Computed values

When tetragonal Fe3CuAl4 (P4/mmm) is calculated with r2SCAN meta-GGA, the formation energy from the elements is -0.22 eV atom⁻¹.
When cubic Pd9Se8 (Fm-3m) is calculated with r2SCAN meta-GGA, the formation energy from the elements is -0.19 eV atom⁻¹.
We ran r2SCAN meta-GGA on rhombohedral TiV4O12 (R-3) and found that its formation energy from the elements is -2.61 eV atom⁻¹.
We ran r2SCAN meta-GGA on CoNi3Pd2 (C2/m) and found that its formation energy from the elements is 0.06 eV atom⁻¹.
We ran r2SCAN+rVV10 on triclinic NiSnF8 (P-1) and found that its formation energy from the elements is -2.12 eV atom⁻¹.
We ran r2SCAN+U on AgVO4 (C2/c) and found that its formation energy from the elements is -1.32 eV atom⁻¹.
We ran r2SCAN meta-GGA on orthorhombic LaTaO4 and found that its formation energy from the elements is -3.53 eV atom⁻¹.
When hexagonal RbLaO(CO3) (P-6m2) is calculated with r2SCAN meta-GGA, the formation energy from the elements is -2.49 eV atom⁻¹.